Simulation summary

compound & symmetry & case & method & result & lab value \\
\hline
CuW & P4/nmm, #129 & - & DFT (PBEsol) & c13 152.1 GPa; c33 373.2 GPa; c44 48.94 GPa; ν_H 0.360; polycrystalline longitudinal sound velocity 4.649 km/s; v_t (polycrystal) 2.173 km/s & - \\
CHfNTi & P4/mmm, #123 & - & DFT (r2SCAN) & c13 112.2 GPa; c33 540.8 GPa; c44 184.5 GPa; polarization-averaged intraband plasma energy 5.999 eV; bare in-plane plasma frequency ω_p,ab 5.967 eV; intraband plasma energy for polarisation parallel to the c axis 6.062 eV & - \\
AlB₂N₃ & I4̄m2, #119 & (001) biaxial strain, ε = +1.6% & DFT (PBEsol) & c13 164.5 GPa; c33 553.9 GPa; c44 240.8 GPa; E(ε) − E(0) 6.759 meV per atom; mean in-plane stress σ_∥ (positive = tensile) 9.200 GPa; ν_H 0.190 & - \\
tetragonal LaC2 & I4/mmm & - & DFT (PBE) & c13 26.82 GPa; c33 361.2 GPa; c44 9.17 GPa; ν_H 0.345 & - \\
Al₂SSe & R3m, #160 & - & DFT (LDA) & c13 10.53 GPa; c33 35.25 GPa; c44 9.19 GPa; ν_H 0.246 & - \\
alpha-hafnium metal & - & - & DFT (PBEsol) & c13 74.34 GPa; c33 210.4 GPa; c44 52.06 GPa; ν_H 0.289; polycrystalline longitudinal sound velocity 3.724 km/s; v_t (polycrystal) 2.029 km/s & C13 = 66.1 GPa (α, hcp, single crystal, 298 K, adiabatic), C33 = 196.9 GPa (hcp, single crystal, 298 K, contains 4.1 mass% Zr), C44 = 55.7 GPa (hcp, 298 K), Poisson's ratio = 0.28 (polycrystal average from elastic constants), longitudinal speed of sound = 3671 m/s, transverse speed of sound = 2000 m/s (hcp) \\
Al₂CuRu & P4/mmm, #123 & - & DFT (PBEsol) & c13 125.3 GPa; c33 254.8 GPa; c44 108.8 GPa; polarization-averaged intraband plasma energy 5.609 eV; bare in-plane plasma frequency ω_p,ab 5.878 eV; intraband plasma energy for polarisation parallel to the c axis 5.027 eV & - \\
AgNO3 & R-3c & - & DFT (PBEsol) & c13 39.33 GPa; c33 44.64 GPa; c44 11.21 GPa; ν_H 0.401; polycrystalline longitudinal sound velocity 3.672 km/s; v_t (polycrystal) 1.496 km/s & - \\
InI (indium monoiodide) & P6₃/mmc, #194 & with the lattice vectors of LaI & DFT (PBEsol) & c13 25.01 GPa; c33 80.09 GPa; c44 21.47 GPa; ν_H 0.306; polycrystalline longitudinal sound velocity 2.749 km/s; v_t (polycrystal) 1.452 km/s & - \\
C₂TaTi & P4/mmm, #123 & - & DFT (PBEsol) & c13 111.1 GPa; c33 719.9 GPa; c44 197.1 GPa; polarization-averaged intraband plasma energy 6.270 eV; bare in-plane plasma frequency ω_p,ab 6.270 eV; intraband plasma energy for polarisation parallel to the c axis 6.270 eV & - \\
Mg2HgSSe2 & I-4m2 & - & DFT (PBEsol) & c13 46.02 GPa; c33 55.58 GPa; c44 22.80 GPa; ν_H 0.366; polycrystalline longitudinal sound velocity 3.905 km/s; v_t (polycrystal) 1.796 km/s & - \\
CdPd & P4/mmm, #123 & - & DFT (PBEsol) & c13 129.7 GPa; c33 165.3 GPa; c44 78.26 GPa; ν_H 0.352; polycrystalline longitudinal sound velocity 4.270 km/s; v_t (polycrystal) 2.040 km/s & - \\